Zr2RbHTe2 in P4/mmm
functional: r²SCAN
formation energy: -1.0 eV/atom

HgPt4Tm in F-43m
functional: GGA-PBEsol
energy to lift an f electron into the empty bands, in the Hubbard-I limit: 5.2 eV

NiLi2Ge in F-43m
functional: the RPA on formation and cohesion (on PBEsol's orbitals)
formation energy by the RPA: -0.35 eV per atom

AuSrF in P4/nmm
functional: r²SCAN
bulk modulus: 56 GPa

Rh2Ca2Sb in C2/c
functional: r²SCAN
magnetic moment: 0.0 μB/atom

WCsCl6 in C2/c
functional: GGA-PBE
density: 3.37 g/cm³
energy above competing phases: -14 meV/atom
cohesive energy: 3.45 eV/atom
states at Fermi level: 1.09 per eV per atom
lab value: density 3.82 g/cm³ (single crystal)

CsTl4BrCl4 in P-3m1
functional: HSE
calculated band gap: 3.4 eV

Zn2CaAs2 in P-3m1
functional: r2SCANh
calculated least direct gap: 1.38 eV
density: 5.12 g/cm³
energy above competing phases: -100 meV/atom
lab value: density 5.06 g/cm³ (CaAl2Si2 type, X-ray density, X-ray diffraction)